Within HSE03, C1 S2 (space group P4_2/mnm) (under an applied pressure of 2 GPa) is found to have a calculated min. direct gap of 3.288 eV. ordered Mg0.4Cd0.2Hg0.4Te (space group C2) was studied in r2SCAN, where its energy relative to the C222 ordering equals -0.224 meV/atom. Ag1 Gd1 O1 S1 (space group P4/nmm) was studied in HSE06, where its stiffness matrix element C33 equals 107.4 GPa, its stiffness matrix element C44 equals 22.24 GPa, its maximum local spin moment equals 6.934 Bohr magnetons, its Voigt-Reuss-Hill Poisson ratio ν_VRH equals 0.312, its isotropic aggregate VP equals 4.197 km/s and its polycrystalline shear wave velocity equals 2.194 km/s. Cu1 Ni2 Te6 (space group C2/m) was studied in HSE03, where its calculated band gap equals 0.00 eV. O6 Pb1 Sr1 Ti2 (space group P4/mmm) (under an applied pressure of 4 GPa) was studied in PET-OMat-S (machine-learned potential), where its cell volume per atom equals 12.1 Å³ per atom. Within HISS, Ac2 Fe1 Na1 Se6 (space group Fm-3m) is found to have a total magnetic moment per atom of 0.35 Bohr magnetons per atom. Within HSE06+D3(BJ), ordered Zr0.75Ti0.25S0.5Se1.5 (space group C2/m) is found to have a calculated min. direct gap of 0.789 eV. Re4 Ta1 W2 (space group I4mm) was studied in HSE06, where its calculated band gap equals 0.00 eV. β-Sn (space group I4_1/amd) (shear strain of +2.25% between the [110] and [001] directions) was studied in LDA, where its DOS near EF (about ±0.2 eV) equals 0.491 states/eV per atom, its mean Fermi speed equals 12.40 10⁵ m/s, its E_strained − E_unstrained equals 0.917 meV/atom and its shear component of the stress tensor equals 0.513 GPa. Within r2SCAN, Bi2 O3 (space group P-42_1c) is found to have a lattice parameter a of 7.852 Å, a c of 5.626 Å, a volumetric mass density of 8.923 g/cm^3 and an average distance from each atom to its closest neighbor of 2.120 Å. When Bi2 O3 (P-421c) is measured, a = 7.743, c = 5.631 Å (β) and the density is 9.17 g/cm³ (β, metastable phase). Cs3 O4 Ta1 (space group I-42m) was studied in r2SCAN, where its ΔHf equals -2.41 eV/atom. Within HSE06, Ag1 Ba1 P1 Se4 (space group I-4) is found to have an optical reflectivity at a wavelength of 589 nm of 16.46 %, a 589 nm refractive index of 2.366, a k (589 nm) of 0.000, a 193 nm refractive index of 1.969 and a k (193 nm) of 1.270. Fe1 Ge1 Ir1 Mo1 (space group F-43m) was studied in PBEsol (remark: not the ground state), where its bulk modulus K equals 239 GPa. TiPt2Al (space group P4/mmm) (-1% biaxial strain in the (001) plane) was studied in EAM (force field) (remark: doubtful: it relaxed to a cell whose proportions differ from the given one's by over 8%; without LO-TO splitting), where its highest optical phonon frequency at Γ equals 276 cm^-1. Within HSE06, Be1 Hg2 Se1 Te2 (space group Imm2) is found to have a volumetric mass density of 7.274 g/cm^3, an average distance from each atom to its closest neighbor of 2.500 Å, a lattice parameter a of 4.245 Å, a b lattice parameter of 12.98 Å, a c of 6.166 Å and a Hg-site bond length averaged over the 4 nearest neighbours of 2.779 Å. Within HSE06, Co1 Ir1 Mn1 Pb1 (space group F-43m) (same cell size and shape as MnIrCoGe) is found to have a total magnetic moment per atom of 1.33 Bohr magnetons per atom.